First-principles data

GdPd3P [P4/nmm] by r2SCAN -> computed E<sub>g</sub> 0.00 eV
K<sub>4</sub>InCl<sub>5</sub> [No. 87], interstitial hydrogen by r2SCAN+rVV10, against HSE06's band edges -> deepest defect transition level, from the nearer of the VBM and CBM 1.75 eV, donor CTL below the CB minimum 2.24 eV, acceptor level of interstitial hydrogen above the valence-band maximum 1.75 eV
CsCl-type ZrRu, (211)-oriented surface by r2SCAN+rVV10 -> work function 3.40 eV
In<sub>4</sub>Si<sub>3</sub>O<sub>8</sub> [No. 5] by HSE06 -> computed minimum direct energy gap 1.11 eV
NbRh<sub>5</sub> [No. 189], (11-20)-oriented surface by PBE -> surface energy per unit area 2.28 J/m^2
BaI<sub>2</sub>·H<sub>2</sub>O [No. 62], start: r²SCAN by G0W0@r2SCAN -> smallest direct quasiparticle gap from G0W0 on top of r2SCAN 6.07 eV, lowest direct bandgap relative to the fundamental bandgap (one-shot GW from r2SCAN) 0.00 eV
Dy2GeI2 [R-3m] by optB86b-vdW -> V/N 31.9 Å^3/atom
HoTcSi [No. 62] by r2SCAN -> V/N 17.9 Å^3/atom